DFT results

NaSrBiO3 (space group Cc, monoclinic); r2SCAN+rVV10; density 6.33 g/cm³; cohesive energy 4.39 eV/atom
PbZn2O4 (space group Imma, orthorhombic); DFT-r2SCAN; net magnetic moment 0.00 μB/atom
LuCuS2 (space group P6_3mc, hexagonal); HSEsol; calculated band gap 2.26 eV
Y2SnSe5 (space group Amm2, orthorhombic); r2SCAN+rVV10; volume 24.0 Å³/atom